Calculated properties

1. the gas-phase dissociation WClBr2⁺ → WClBr + Br⁺: ωB97M-V//ωB97X-D3(BJ) (remark: not checked against measurements; a ground state's spin is unsure) dissociation energy at 0 K 7.29 eV
2. gas-phase dissociation Mo(allyl)(CO)⁻ → Mo(CO)⁻ + allyl: ωB97M-V//ωB97X-D3(BJ) (remark: not checked against measurements; a ground state's spin is unsure; spin-contaminated) dissociation energy at 0 K 2.87 eV
3. the gas-phase dissociation OCH3⁺ (rearranged) → CH3 + O⁺, parent molecule: methoxy radical: ωB97M-V//ωB97X-D3(BJ) (remark: not checked against measurements; unsure, as CCSD(T) disagrees) dissociation energy at 0 K 10.55 eV
4. fragmentation of gaseous BiH2⁺ to BiH⁺ and a neutral H atom: ωB97M-V//ωB97X-D3(BJ) (remark: not checked against measurements) dissociation energy at 0 K 2.01 eV
5. decomposition of gaseous CH2FCHF2⁻ (loosely associated fragments) into neutral CH2FCF2 and the H⁻ anion, parent molecule: 1,1,2-trifluoroethane: ωB97M-V//ωB97X-D3(BJ) (remark: not checked against measurements; the ion is at best metastable) dissociation energy at 0 K 3.05 eV
6. dissociation of MoClBr⁻ into MoBr and Cl⁻ in the gas phase: ωB97M-V//ωB97X-D3(BJ) (remark: not checked against measurements) dissociation energy at 0 K 2.79 eV
7. gas-phase dissociation HfEt(NMe2)⁻ → Hf(NMe2) + C2H5⁻: ωB97M-V//ωB97X-D3(BJ) (remark: not checked against measurements; more diffuse functions might bind the anion more) dissociation energy at 0 K 3.13 eV
8. gas-phase unimolecular decomposition of the SiF3Cl cation to SiF2Cl + F⁺: ωB97M-V//ωB97X-D3(BJ) (remark: not checked against measurements) dissociation energy at 0 K 11.77 eV
9. the gas-phase dissociation SnFCl2⁻ → SnCl2⁻ + F: ωB97M-V//ωB97X-D3(BJ) (remark: not checked against measurements) dissociation energy at 0 K 5.39 eV
10. gas-phase dissociation SnEtCl⁺ → SnCl⁺ + C2H5: ωB97M-V//ωB97X-D3(BJ) (remark: not checked against measurements) dissociation energy at 0 K 1.19 eV
11. gas-phase dissociation n-C6H14⁺ → CH3CHCH2CH2CH2CH3 + H⁺, parent molecule: hexane: ωB97M-V//ωB97X-D3(BJ) (remark: not checked against measurements) dissociation energy at 0 K 7.74 eV
12. GeFI2⁻(g) → GeI2⁻(g) + F(g): ωB97M-V//ωB97X-D3(BJ) (remark: not checked against measurements) dissociation energy at 0 K 5.35 eV
13. gas-phase unimolecular decomposition of the TeBr3 cation to TeBr2 + Br⁺: ωB97M-V//ωB97X-D3(BJ) (remark: not checked against measurements) dissociation energy at 0 K 5.10 eV
14. the gas-phase dissociation SiHCl2Br⁻ → SiCl2Br + H⁻: ωB97M-V//ωB97X-D3(BJ) (remark: not checked against measurements) dissociation energy at 0 K 3.74 eV
15. gas-phase dissociation Rh(MeCp)(C2H4)2⁻ → Rh(MeCp)(C2H4)⁻ + C2H4: ωB97M-V//ωB97X-D3(BJ) (remark: not checked against measurements; the ion is at best metastable) dissociation energy at 0 K 0.44 eV
16. gas-phase dissociation TiF4(py)⁺ (in loosely held pieces) → TiF3(py)⁺ + F, py: pyridine: ωB97M-V//ωB97X-D3(BJ) (remark: not checked against measurements) dissociation energy at 0 K 2.16 eV
17. fragmentation of gaseous IrCl4⁺ to IrCl3⁺ and a neutral Cl atom: ωB97M-V//ωB97X-D3(BJ) (remark: not checked against measurements; a ground state's spin is unsure) dissociation energy at 0 K 2.25 eV
18. the gas-phase dissociation iPr-fmd⁺ (rearranged) → (CH3)2CHNCH + NiPr⁺ (rearranged), parent molecule: the neutral radical of the N,N'-diisopropylformamidinato ligand: ωB97M-V//ωB97X-D3(BJ) (remark: not checked against measurements) dissociation energy at 0 K 4.42 eV
19. gas-phase dissociation Ge(allyl)Cl3⁻ → GeCl3⁻ + allyl: ωB97M-V//ωB97X-D3(BJ) (remark: not checked against measurements) dissociation energy at 0 K 0.16 eV
20. ReO3(OH)⁺ → ReO3⁺ + OH (gas phase): ωB97M-V//ωB97X-D3(BJ) (remark: not checked against measurements) dissociation energy at 0 K 3.65 eV
21. reaction Al(SH)2⁺(g) → Al(SH)(g) + SH⁺(g): ωB97M-V//ωB97X-D3(BJ) (remark: not checked against measurements) dissociation energy at 0 K 5.48 eV
22. the gas-phase dissociation HNO⁻ → NH⁻ + O: ωB97M-V//ωB97X-D3(BJ) (remark: not checked against measurements) dissociation energy at 0 K 5.18 eV
23. fragmentation of gaseous SiCl(NH2)2⁺ to Si(NH2)2⁺ and a neutral Cl atom: ωB97M-V//ωB97X-D3(BJ) (remark: not checked against measurements) dissociation energy at 0 K 4.86 eV
24. gas-phase dissociation VMe3⁻ → VMe2 + CH3⁻: ωB97M-V//ωB97X-D3(BJ) (remark: not checked against measurements) dissociation energy at 0 K 3.32 eV